Crystal, Symmetry, Theory, Remark, Heat of formation [eV atom⁻¹]
NaGa4, I4/mmm, DFT (LDA), -, -0.15
InVO2, R-3m, DFT-r2SCAN, -, -1.99
SrCaZn2Cl8, I-4, DFT-HSE06, -, -1.95
Rb2LiYI6, Fm-3m, DFT-PBEsol, -, -1.60
CaCu2As2, P-3m1, DFT-r2SCAN, -, -0.52
V6IrGe, Pm-3, DFT-HSE06, -, -0.50
Zr6CO5, P4/mmm, DFT-PBEsol, -, -2.26
Zn3Sc2Os, P4/mmm, WC, doubtful: it includes the strain energy of another functional's geometry, -0.31
Y2Au2In, Cmmm, DFT-PBEsol, -, -0.80
BaLaAuGa, F-43m, MS-PBEl, -, -0.50
Ge2S3Se, Cm, r²SCAN+D3(BJ), -, -0.39
Mn3Ga, Fm-3m, DFT (LDA), -, -0.02
Sc6Al2NO, Fm-3m, SCAN, -, -1.41
CuGaSn2O6, R3, BEEF-vdW, -, -1.40
AuIn2SbTe2, I-4m2, DFT-PBEsol, -, -0.13
K2SnPbF6, Pm, DFT-r2SCAN, -, -2.68